First-principles data

r2SCAN gives ZnZrSc [I4mm, #107] a (ρλ)_max (worst transport axis) of 29.3 ×10⁻¹⁶ Ω m².
r2SCAN predicts that In5PdHf [P4/mmm, #123] has an In 5p orbital occupancy per atom of 2.0 and a barycentre of the filled part of the In 5p band referenced to the Fermi energy of -3.94 eV.